Lu₆Ni₂Pd (Immm, No. 71) by DFT (r2SCAN) → net magnetization 0.00 Bohr magnetons per atom
EuGaCl₃ (Cmcm, No. 63) by r²SCAN+rVV10 (remark: the magnetic order is undecided) → net magnetization 1.40 Bohr magnetons per atom
NiMnI (P3̄m1, No. 164) by r²SCAN+rVV10 (remark: the magnetic order is undecided) → net magnetization 1.67 Bohr magnetons per atom
Rb₃FeO₃ (C2/m, No. 12) by r²SCAN+rVV10 → net magnetization 0.00 Bohr magnetons per atom
Ho₅Tl₃ (Pnma, No. 62) by DFT (r2SCAN) (remark: 4f moments left out) → net magnetization 0.00 Bohr magnetons per atom
TlSe-type TlInS₂ by r²SCAN+rVV10 → net magnetization 0.00 Bohr magnetons per atom
Li₂TaB₄ (P6/mmm, No. 191) by DFT (r2SCAN) → net magnetization 0.00 Bohr magnetons per atom
CaCd₂S₃ (P3̄m1, No. 164) by r²SCAN+rVV10 → net magnetization 0.00 Bohr magnetons per atom
CoSbTe (Pmn2₁, No. 31) by DFT (r2SCAN) → net magnetization 0.00 Bohr magnetons per atom
Zr2Nb7Cu (R-3m) by DFT (r2SCAN) → net magnetization 0.00 Bohr magnetons per atom
Pb2ZnTeO6 (Fm-3m) by DFT (r2SCAN) → net magnetization 0.00 Bohr magnetons per atom
CaYV2O6 (P21) by r²SCAN+U (remark: the magnetic order is undecided) → net magnetization 0.30 Bohr magnetons per atom
Cs₂Si₂S₅ (R3, No. 146) by r²SCAN+rVV10 → net magnetization 0.00 Bohr magnetons per atom
RhGe₃BP₄ (P1, No. 1) by DFT (r2SCAN) → net magnetization 0.00 Bohr magnetons per atom
KYTe₂ (R3̄m, No. 166) by DFT (r2SCAN) → net magnetization 0.00 Bohr magnetons per atom
Mn₂PtBe₃ (P6₃/mmc, No. 194) by DFT (r2SCAN) → net magnetization 0.00 Bohr magnetons per atom
NaNb2O4 (Pnnm) by DFT (r2SCAN) → net magnetization 0.00 Bohr magnetons per atom
Mg2AlTaO6 (R3) by DFT (PBE) → net magnetization 0.00 Bohr magnetons per atom
Hf4GaP (P4/mcc) by DFT (r2SCAN) → net magnetization 0.00 Bohr magnetons per atom
LiAl(CN₂)₂ (C2/c, No. 15) by DFT (r2SCAN) → net magnetization 0.00 Bohr magnetons per atom
La2RhI2 (R-3m) by r²SCAN+rVV10 → net magnetization 0.00 Bohr magnetons per atom
Mn₅Ge₃N (P6₃/mcm, No. 193) by DFT (r2SCAN) → net magnetization 0.40 Bohr magnetons per atom
K3BF6 (Fm-3m) by hybrid DFT (HSE06) → net magnetization 0.00 Bohr magnetons per atom
La₂O₂(CO₃) (Cm, No. 8) by r²SCAN+rVV10 → net magnetization 0.00 Bohr magnetons per atom